Simulation summary

[LAK with a full core hole on r2SCAN geometries] amorphous GaZnO_x (Ga/Zn = 1/2), O atom (neighbours Zn at 1.94 Å (which has 4 O), Zn at 1.96 Å (4 O), Zn at 2.12 Å (4 O), Zn at 2.12 Å (4 O)), defect-free, quenched sample 1, 1 eV broadening, energy scale calibrated to ZnO's measured peak (remark: such values missed their lab check; a learned potential made the glass): onset of the O K-edge absorption (where the cross-section reaches 0.25 Mb) = 531.65 eV, centroid of the O K-edge absorption (over 528 to 548 eV) = 538.25 eV, peak energy of the O K-edge absorption (1st of 2 peaks) = 533.8 eV, peak energy of the O K-edge absorption (2nd of 2 peaks) = 544.9 eV
[r2SCAN with a full core hole] amorphous In-Ga oxide (In:Ga = 2:1), O atom (neighbours In at 2.02 Å (which has 5 O), In at 2.04 Å (5 O), In at 2.14 Å (6 O)), defect-free, quenched sample 6, 1 eV broadening, energy scale calibrated to ZnO's measured peak (remark: such values missed their lab check; a learned potential made the glass): onset of the O K-edge absorption (where the cross-section reaches 0.25 Mb) = 531.31 eV, centroid of the O K-edge absorption (over 528 to 548 eV) = 538.33 eV, peak energy of the O K-edge absorption (1st of 4 peaks) = 532.9 eV, peak energy of the O K-edge absorption (2nd of 4 peaks) = 536.7 eV, peak energy of the O K-edge absorption (3rd of 4 peaks) = 538.7 eV, peak energy of the O K-edge absorption (4th of 4 peaks) = 546.5 eV
[r2SCAN with a full core hole] amorphous mixed oxide of indium, gallium and zinc in the atomic proportions 3:2:1, O atom (neighbours Ga at 1.86 Å (which has 4 O), In at 2.16 Å (5 O), In at 2.46 Å (6 O); 2.06 Å from the defect) at an O vacancy (charge +2; the missing O was bonded to 2 In and 1 Ga; nearest metals Ga at 2.1 Å, In at 2.4 Å, In at 2.4 Å, In at 3.5 Å and Ga at 3.7 Å), 1 eV broadening, energy scale calibrated to ZnO's measured peak (remark: such values missed their lab check; a learned potential made the glass): onset of the O K-edge absorption (where the cross-section reaches 0.25 Mb) = 531.19 eV, centroid of the O K-edge absorption (over 528 to 548 eV) = 538.29 eV, peak energy of the O K-edge absorption (the only peak) = 533.3 eV
[LAK with a full core hole on r2SCAN geometries] low-density amorphous InGaZnO₄ (5.53 g/cm³), O atom (neighbours Ga at 1.86 Å (which has 4 O), In at 2.10 Å (4 O), In at 2.14 Å (5 O)), defect-free, quenched sample 6, 1 eV broadening, energy scale calibrated to ZnO's measured peak (remark: such values missed their lab check; a learned potential made the glass): onset of the O K-edge absorption (where the cross-section reaches 0.25 Mb) = 531.71 eV, centroid of the O K-edge absorption (over 528 to 548 eV) = 538.19 eV, peak energy of the O K-edge absorption (1st of 2 peaks) = 534.5 eV, peak energy of the O K-edge absorption (2nd of 2 peaks) = 537.6 eV